We ran DFT-r2SCAN on the defect pair of titanium and off-center chlorine, each replacing one ruthenium atom, in hexagonal Ru (P63/mmc) (2.29 Å pair in a 96-site cell, parent sites 2.71 Å apart, 4 host atoms common to both first shells, Cl–Ru coordination number 6) and found that its minimum Cl-Ru distance is 2.43 Å and its distance of the chlorine atom from its nominal lattice position is 0.59 Å.

When the short-circuited Al/PbZr0.5Ti0.5O3/Al heterostructure (tetragonal P4mm film, all layers (001)-oriented) (16 cation planes thick, ending in (Zr,Ti)O2 below and PbO above, ordered alloy, fcc Al strained to fit the film, abrupt single-domain model, at the top electrode) is calculated with PBEsol with a finer k-mesh on r2SCAN+rVV10 geometries (remark: the same calculation in r2SCAN+rVV10 missed its lab check; an electrode reconstructed; carriers spilled into the film in r2SCAN+rVV10, so barriers and fields reflect a pinned band edge, not the interface; includes any change in the interface's bonding), the Φn(P away from electrode) − Φn(P toward electrode) is 0.31 eV.

When the reaction Zr(CH3O)(MeCp)2(CH3)(g) + 2 SiH3CH3(g) → ZrSi2(s) + MeCpH(g) + cyclo[C(CH2)CHCHCHCH](g) + 3/2 C2H4(g) + HCHO(g) + 5 H2(g) (MeCpH: 1-methylcyclopentadiene) is calculated with r2SCAN+rVV10//rev-vdW-DF2 (remark: this method missed its lab check, putting depositions too far uphill), the reaction energy (electronic) is 7.05 eV, the free energy change of the reaction at 200 °C, 1 bar of each gas is 2.42 eV, the free energy change of the reaction at 300 °C, 1 bar of each gas is 1.61 eV and the free energy change of the reaction at 400 °C, 1 bar of each gas is 0.79 eV.

We ran HSE06//r2SCAN+rVV10 on the reaction HI(g) → I(surface) + 1/2 H2(g) on I-adsorbed Ge(100) (θ = 7.8 I/nm², clean starting surface: p(2×2), buckled dimers) (1.28 nm² cell) (remark: r2SCAN+rVV10 missed its lab check on metals; a rebuilt layer, which a real surface needn't reach) and found that its average reaction energy from zero to this coverage is -0.93 eV.

When the reactant complex of the gas-phase ligand exchange Ni(acac)2 + AlH(CH3)2 → NiH(acac) + Al(acac)(CH3)2 (triplet; acac: acetylacetonate) is calculated with ωB97X-D3(BJ) (remark: a ground state's spin is unsure), the S − ΣS(free reactants) at 298 K, 1 bar is -193.2 J/(mol K).

When the CH2N adsorbate on a Sc/Si-terminated ScSi(010) slab (bulk axes c < a < b) is calculated with r2SCAN+rVV10//rev-vdW-DF2 (remark: the same calculation in rev-vdW-DF2 missed its lab check), the ΔE_form with CH4, NH3 and H2 gases as the energy reference is 1.09 eV.

When dissociation of adsorbed SiCl3OC(CH3)(CHC(CH3)(O)) into adsorbed acetylacetonate (acac) and adsorbed SiCl3 on the Co/Si-terminated (110) surface of CoSi2 (acac: acetylacetonate) is calculated with harmonic transition-state theory on RPBE//rev-vdW-DF2 (remark: a lower, chelated state may have been missed; only an estimate, as no saddle converged; the reactant is unbound in this method, so this means little), the log10 of the forward rate coefficient in s⁻¹ at 200 °C is 4.6, the log10 of the forward rate coefficient in s⁻¹ at 300 °C is 5.9 and the log10 of the forward rate coefficient in s⁻¹ at 400 °C is 6.9.

We ran r2SCAN ΔSCF on a Ga atom (with a share of the trapped electrons; neighbours O at 1.91, 1.92 and 2.02 Å; nearest metal Zn at 2.54 Å; 1.55 Å from the defect) at an O vacancy with one H 2.7 Å away (charge -1; as H on metal; the missing O was bonded to 1 In, 1 Ga and 1 Zn; the metals nearest to the vacant site are Ga at 1.6 Å, Zn at 1.7 Å, In at 2.3 Å, Zn at 3.2 Å and Zn at 3.7 Å) in amorphous 5:1:6 indium-gallium-zinc oxide (remark: not checked against measurements; a learned potential made the glass; it may ionize in a larger cell; metals trap two of the electrons, and in HSE06 such forms are almost never as stable as charge +1; without the cell's charged background, about 0.2 eV higher per unit of positive charge) and found that its Ga 2p XPS binding energy shift vs. the mean over Ga atoms in the defect-free film is -0.53 eV.

We ran ωB97X-D3(BJ) on gaseous RuH(PH2)(CO)4 and found that its μ is 2.18 D.

We ran r2SCAN+rVV10 on the reaction Ge-Ge + H2S → Ge-SH + H-Ge of one molecule with one Ge-Ge bond in amorphous GeSe (at one 2.59 Å bond picked for a low transition state, with the attacked Ge bonded to 3 Se and 1 Ge, and the leaving Ge to 2 Se and 2 Ge at angles of 95°, 100° and 168° to the bond, at the transition state) (remark: a learned potential made the glass; other bonds change too; a higher saddle may lie on the way) and found that its imaginary vibrational frequency with the remaining glass atoms frozen is 138 cm-1, its attacked germanium to leaving germanium distance is 3.24 Å, its r(Ge_attacked–S_molecule) is 3.21 Å, its d(S_molecule–H_transferred) is 1.74 Å and its leaving Ge–transferred H separation is 1.65 Å.

When vacancy-mediated migration of silicon in Ru2Al3 (I4/mmm) (on Al's site, paired with a vacancy of Al) is calculated with optB86b-vdW on r2SCAN geometries (remark: the same calculation in r2SCAN missed its lab check), the activation energy of diffusion at a fixed vacancy concentration is 1.06 eV.

When transfer of the cyclo-CH2CHCHCHCHCH ligand from the Rh adatom of Rh(cyclo-CH2CHCHCHCHCH)* to the Rh(211) surface is calculated with harmonic transition-state theory on RPBE//rev-vdW-DF2 (remark: an adsorbate's ring lies on the surface, and has nearly left its metal), the log10 of the forward rate coefficient in s⁻¹ at 200 °C is 6.4, the log10 of the forward rate coefficient in s⁻¹ at 300 °C is 7.5 and the log10 of the forward rate coefficient in s⁻¹ at 400 °C is 8.3.

We ran DFT-r2SCAN on Al-doped rocksalt Zn0.67Mg0.33O with Al on 12.5% of cation sites and charge-compensating cation vacancies on 6.25% (stress-free, one quasi-random Zn23Mg16Al6O48 cell) (remark: the same calculation in r2SCAN+rVV10 missed its lab check) and found that its relative energy (wurtzite phase = 0) is 5.5 meV per formula unit.

When Zn2SnO4 (P4122):Ga_Zn 12.5%, 3.1×10²¹ cm⁻³ (periodic array of neutral dopants, site beside 6 O, at the undoped r2SCAN lattice, site symmetry 2, no spin-orbit coupling) is calculated with LAK on r2SCAN geometries (remark: not checked against measurements; another form is close in energy, and other methods may prefer it), the height of the Fermi level above the conduction band bottom in the undoped crystal with the same free-electron density and a uniform neutralising background is 1.916 eV.

When the etch step (*O)Si(CH3)3 + HF(g) + H2O(g) → *OH + H2O(g) + SiF(CH3)3(g) (HF breaking the last Si-O back bond, with H2O as the proton's relay) on α-cristobalite SiO2(101) with 2.4 OSiMe3 and 2.4 OH per nm² (1.63 nm² cell) is calculated with RPBE//r2SCAN+rVV10 (remark: r2SCAN+rVV10 missed its lab check on barriers), the E(TS) − E(adsorbed state) is 1.76 eV, the energy of the transition state relative to the isolated reactants is 1.27 eV and the ETS − E_products(ads) is 2.78 eV.

When gaseous MoCl(NMe2) (name: chloro(dimethylamido)molybdenum) is calculated with binary-encounter-Bethe (BEB) theory on G0W0 levels//ωB97X-D3(BJ) (remark: not checked against measurements), the 8 eV total electron ionisation (EI) cross-section is 0.0303 Å², the 10 eV total electron ionisation (EI) cross-section is 0.660 Å², the 12 eV total electron ionisation (EI) cross-section is 1.85 Å², the 15 eV total electron ionisation (EI) cross-section is 4.28 Å², the 20 eV total electron ionisation (EI) cross-section is 8.36 Å² and the 30 eV total electron ionisation (EI) cross-section is 13.7 Å².

When interstitial N at the I2 stacking fault on (0001) in Hf (P63/mmc) is calculated with RPBE on r2SCAN geometries (remark: not checked against measurements), the ΔE_seg, most favourable site in the fault, negative values favouring segregation is -0.006 eV.

We ran DFT-HSE06 on a nearest-neighbor Ti_Ga–Be_Ga pair in beta-gallia (C2/m) (charge +1, spin 1/2, on the Ga site with 4 O at a mean 1.84 Å and the Ga site with 6 O at a mean 2.00 Å, about Cs symmetry, nucleus: Ti with 6 O at 1.87 to 2.10 Å, part of the defect, 3.51 Å from the atom with the most spin) (remark: transition-metal guests' couplings missed their lab check) and found that its principal value of A(⁴⁷Ti) with the smallest magnitude is 0.14 MHz, its ⁴⁷Ti hyperfine matrix eigenvalue with the second-largest absolute value is 0.14 MHz, its largest-magnitude principal value of the ⁴⁷Ti hyperfine tensor is -0.16 MHz and its core contribution to A_iso(⁴⁷Ti) is -0.06 MHz.

We ran DFT-r2SCAN on an In atom (bonded to 6 O; 3.32 Å from the defect) at interstitial H (charge -1; as H on metal; nearest metals In at 1.8 Å, Zn at 2.0 Å, In at 2.6 Å, Ga at 3.0 Å and Ga at 3.2 Å) in amorphous 4:1:1 indium-gallium-zinc oxide (remark: not checked against measurements; a learned potential made the glass; usually not the lowest form at this charge; without the cell's charged background, about 0.2 eV higher per unit of positive charge; with the core hole its sign may differ) and found that its initial-state chemical shift of the In 1s binding energy from its mean in the defect-free film is -0.03 eV and its defect-induced initial-state shift in the In 1s binding energy of the same atom is 0.11 eV.

We ran RPBE on Ge-doped Σ3 (112)[1-10] symmetric tilt grain boundary of fcc Ir (one solute atom per 0.72 nm²) (remark: only its sign in r2SCAN was checked against measurements) and found that its solute-induced change in the work of separation per solute atom in the Rice-Wang model, lowest-energy site on either fracture surface (negative = embrittling) is -1.84 eV.

When vanadium incorporated on the zirconium sublattice in zircon-type ZrSiO4 (in the growth that favours it most, with chemical potentials relative to the elements of -4.04 eV for V and -7.63 eV for Zr) is calculated with r2SCAN with HSE06 band edges (remark: not checked against measurements), the formation energy at the VBM for charge state +1 is 0.10 eV, the formation energy at the VBM for charge state 0 is 1.91 eV, the formation energy at the VBM for charge state -1 is 4.81 eV, the formation energy at the VBM for charge state -2 is 9.93 eV and the energy of defect formation with the Fermi level at the gap centre is 1.59 eV.

When the reaction CoCp2* → Co(Cp)* + (Cp)* on Co/Si-terminated CoSi(100) precovered with 20.5 Co per nm² (1.56 nm² cell) is calculated with harmonic transition-state theory on optB88-vdW//rev-vdW-DF2 (remark: the same calculation in rev-vdW-DF2 missed its lab check on clean surfaces' barriers; the path may rise further; only an estimate, as no saddle converged; may be too fast, as any rise to the separated fragments isn't counted), the log10 of the fraction of gas-phase collisions with the surface that lead to reaction at 300 °C is 0.0.

We ran r2SCAN on HSE06 geometries on vanadium incorporated on the titanium sublattice in anatase titania (I41/amd) (charge +2, spin 1/2, about C1 symmetry, nucleus: O with 3 Ti at 1.91 to 2.00 Å, 2.72 Å from the atom with the most spin, mean of 2 alike) (remark: a lower, rearranged state exists; in a test radical the isotropic part was over 25% off the all-electron value) and found that its ¹⁷O isotropic hyperfine coupling constant is -10.8 MHz and its electron–nuclear dipolar coupling constant T for ¹⁷O (A∥ = A_iso + 2T) is -7.80 MHz.

When the band of the bend of OH bonded to two Al (the 3rd highest in wavenumber of 4 such; one mode per cell) at the reacting site after the step O-H* + MoF6 → O-MoF5* + HF on OH-terminated α-Al2O3(0001) with 15.3 bridging OH nm⁻² (1.4 nm² cell) is calculated with rev-vdW-DF2 (remark: not checked against measurements; the product may have lower forms), the IR intensity per cell with the field normal to the surface is 5.9 km/mol.

We ran PBEsol on r2SCAN geometries on Ti on Al's site (2.3 Å into the amorphous Al2O3 from the electrode's outer plane; nearest its centre are Ti at 0.0 Å, O at 1.9 Å and O at 2.0 Å) in a stack of amorphous Al2O3 sandwiched between Mo(110) electrodes with 6.2 additional O atoms/nm² (remark: atoms' shifts narrowly missed their lab check; one small model of the interface; the stack has a lower, rebuilt form; includes a wider rearrangement of the stack; atoms move off their sites) and found that its initial-state O 1s binding energy shift due to the defect, for a single atom 1.9 Å from the defect centre is -0.54 eV, its initial-state ΔBE(O 1s) due to the defect (single atom, 3rd highest ΔBE of 3 site types 2.0 Å from defect center) is 0.29 eV, its initial-state contribution to the defect-induced O 1s binding-energy shift ΔEB of an individual atom 2.0 Å from the defect center (algebraically 2nd highest of 3 distinct shifts at that distance) is 0.35 eV, its initial-state O 1s core-level shift (CLS) in binding energy due to the defect for a single atom at 2.0 Å from its centre (highest in value of 3 inequivalent sites there) is 0.50 eV, its initial-state Mo 3d binding energy shift due to the defect, for a single atom 2.8 Å from the defect centre is 0.25 eV and its initial-state Al 2p binding energy shift due to the defect, for a single atom 3.0 Å from the defect centre is 0.05 eV.

We ran DFT-PBEsol on the band of the bend of OH bonded to Ga and In (the 2nd highest in wavenumber of 3 such; one mode per cell) at the reacting site before the step O-H* + O-AlMe2* → (O)2AlMe* + CH4 (earlier: AlMe3 monomer binds at O-H and loses Me as CH4) on amorphous InGaZnO4 with 6.9 OH per nm² (1.2 nm² cell) (remark: such values missed their lab check in r2SCAN+rVV10; one small patch, and a learned potential made the glass) and found that its vibrational frequency in the harmonic approximation is 795 cm-1.

We ran RPBE//rev-vdW-DF2 on TaF5(ads) on Al3Ta(110) (Al-term., 5.0 C2H5/nm² preadsorbed) (1.4 nm² cell) (remark: the same calculation in rev-vdW-DF2 missed its lab check on clean surfaces; the layer rearranges into a higher form than its reference, and a lower one may exist) and found that its chemisorption or physisorption energy (negative if bound) is 1.24 eV and its shift in adsorption energy vs. the clean surface (positive if weaker) is 2.12 eV.

We ran optB86b-vdW on r2SCAN geometries on Pd dissolved in niobium mononitride (NbN) (P-6m2) (rich limits set by the pure elements or spontaneous vacancies, ignoring other compounds) (remark: the same calculation in r2SCAN missed its lab check; this route is in doubt) and found that its equilibrium activation energy Q for diffusion via N vacancies in the Nb-rich limit, measured from its lowest-energy site is 6.94 eV and its activation energy for N-vacancy-mediated diffusion at equilibrium under N-rich conditions, referenced to the most stable site is 14.95 eV.

When the band of the symmetric Hf-O stretch of OH bonded to two Hf (mixed with the Hf-O stretch of OH bonded to Hf; one mode per cell) at the reacting site before the step O-H* + MoO2Cl2 → O-MoO2Cl* + HCl on amorphous HfO2 with 6.7 OH per nm² (1.2 nm² cell) is calculated with rev-vdW-DF2 (remark: such values missed their lab check in r2SCAN+rVV10; one small patch, and a learned potential made the glass; less sure, as it couples to atoms that were held), the vibrational frequency in the harmonic approximation is 504 cm-1.

We ran r2SCAN with HSE06 band edges on the Cr_Bi defect in Aurivillius-phase SBT (Cmc21) (remark: a further charge may be stable; this method missed its lab check) and found that its highest thermodynamically stable charge state is 3 e and its minimum stable charge state is -1 e.

We ran r2SCAN+rVV10 on rescaled r2SCAN geometries on Ar bound to the Ni vacancy in trinickel silicide (Ni3Si) (Pm-3m) (Ar next to 11 Ni and 1 Si, one Si atom moved from its own site to a site of Ni) (remark: not checked against measurements; the lowest interstitial has a host atom off its site, which may take a high barrier to reach; in the undisturbed crystal it would dissolve less, bind to vacancies more strongly and perhaps move faster; the small cell strains the interstitial, raising its energy) and found that its vacancy trapping energy of interstitial argon neglecting zero-point energy (positive when trapping is favorable) is 4.86 eV and its energy released when the vacancy captures an interstitial Ar atom (positive if exothermic, with r²SCAN zero-point correction) is 4.86 eV.

When the gas-phase protolysis NbH3F2 + H2 → NbH4F + HF is calculated with collision-limit rate theory on ωB97M-V//ωB97X-D3(BJ) (remark: this method missed its lab check on rates; no saddle was found, and the real rate may be far lower), the common logarithm of an upper bound on the second-order rate coefficient in cm³ molecule⁻¹ s⁻¹ at 100 °C in the infinite-pressure limit is -38.0, the common logarithm of an upper bound on the second-order rate coefficient in cm³ molecule⁻¹ s⁻¹ at 200 °C in the infinite-pressure limit is -31.5, the common logarithm of an upper bound on the second-order rate coefficient in cm³ molecule⁻¹ s⁻¹ at 300 °C in the infinite-pressure limit is -27.3 and the common logarithm of an upper bound on the second-order rate coefficient in cm³ molecule⁻¹ s⁻¹ at 400 °C in the infinite-pressure limit is -24.3.